Computed values

Pt$_{3}$Fe (space group Pmmn); r2SCAN; elastic tensor component C$_{44}$ 59.5 GPa; elastic tensor component C$_{55}$ 46.1 GPa; elastic tensor component C$_{66}$ 63.5 GPa